Computed values

Within PET-OMat-S (machine-learned potential), Cu2ZnGeSe3Te [Cm] is found to have a shear modulus (Hill average) of 24.99 GPa, a Young's modulus (Hill average) of 65.29 GPa, a Poisson's ratio (Hill average) of 0.306, a longitudinal speed of sound in a polycrystal of 4.040 km/s, a transverse speed of sound in a polycrystal of 2.135 km/s and an elastic Debye temperature of 246.9 K.
Within PET-OMat-S (machine-learned potential), HgSn3S2Te2 [Cm] is found to have a shear modulus (Hill average) of 7.98 GPa, a Young's modulus (Hill average) of 21.89 GPa, a highest zone-centre vibration of the computed cell of 225.0 cm⁻¹, a Poisson's ratio (Hill average) of 0.372, a longitudinal speed of sound in a polycrystal of 2.635 km/s and a transverse speed of sound in a polycrystal of 1.190 km/s.
the Ag-Pt compound Ag5Pt [Pmmm] was studied in EAM (force field), where its shear modulus (Hill average) equals 37.03 GPa, its Young's modulus (Hill average) equals 100.4 GPa, its Poisson's ratio (Hill average) equals 0.356, its longitudinal speed of sound in a polycrystal equals 3.643 km/s, its transverse speed of sound in a polycrystal equals 1.724 km/s and its elastic Debye temperature equals 227.7 K.
CdAlPSe [R3m] was studied in PET-OMat-S (machine-learned potential), where its shear modulus (Hill average) equals 29.06 GPa, its Young's modulus (Hill average) equals 75.15 GPa, its elastic constant C11 equals 99.81 GPa, its elastic constant C12 equals 37.75 GPa, its elastic constant C13 equals 36.49 GPa and its elastic constant C33 equals 126.0 GPa.